Calculations on Ag1 Mg2 Sc1 (P4/mmm, #123) with LDA (VWN) (remark: doubtful: it includes the strain energy of another functional's geometry) yield a MgSc–MgAg mixing energy (Pm-3m endmembers as reference) of 13.87 meV per atom.

Calculations on TiGe (Cmcm) with DFT-PBEsol yield a volume of 17.4 Å³/atom.

With rev-vdW-DF2, we obtain for Ta1 Zr4 (P-1, #2) a mean density of states in a window of roughly ±0.4 eV centred on EF of 1.562 states/eV per atom.

With r2SCAN+SOC, we obtain for Bi2 Ca1 Zr1 (R-3m, #166) (uniaxial strain ε = -2.4% along [1-100]) a mean density of states in a window of roughly ±0.2 eV centred on EF of 0.268 states/eV per atom and an average band velocity magnitude at EF of 5.244 10⁵ m/s.

Calculations on ThTlInF6 (P-6) with DFT-PBEsol yield a volume of 17.0 Å³/atom.

With mBEEF, we obtain for Nb1 Si2 Zr2 (P4/mbm, #127) a heat of formation of -0.85 eV/atom.

With DFT-r2SCAN, we obtain for MgCdInBi (Pmmm) (-2.4% uniaxial strain along [001]) a mean density of states in a window of roughly ±0.2 eV centred on EF of 0.375 states/eV per atom and an average band velocity magnitude at EF of 10.13 10⁵ m/s.

With DFT-r2SCAN, we obtain for Al2 Ga2 S7 Sr2 Te1 (Cm, #8) (uniaxial strain ε = +2.4% along [100]) a calculated minimum direct energy gap of 3.161 eV.